First-principles data

HSE06 run on rhombohedral YPt2Al [R-3m], (11-20)-oriented surface, film thickness 8.7 Å finished: calculated band gap = 0.00 eV
HSE06 run on rhombohedral Cd3Zn2Se2Te3 [R3m], (11-20)-oriented surface, film thickness 6.5 Å finished: calculated band gap = 2.32 eV
optB88-vdW run on trigonal BaCaAu2As2 [P-3m1], (11-20)-oriented surface, film thickness 6.7 Å finished: calculated band gap = 0.00 eV
r²SCAN+D4 run on monoclinic InGa4AlSb6 [Cm], (010)-oriented surface, film thickness 13.1 Å finished: calculated band gap = 1.03 eV
HSEsol run on tetragonal KLiZnTe2 [I-4m2], (100)-oriented surface, film thickness 13.0 Å finished: calculated band gap = 2.08 eV
r²SCAN+D3(BJ)-ATM run on tetragonal Sc3RhGa2 [P4/mmm], (110)-oriented surface, film thickness 9.3 Å finished: calculated band gap = 0.00 eV
HSE12s run on cubic TaTcIrAl [F-43m], (110)-oriented surface, film thickness 10.9 Å finished: calculated band gap = 0.00 eV
HISS run on orthorhombic Cu2SiSe3 [Imm2] (remark: doubtful) finished: calculated band gap = 0.84 eV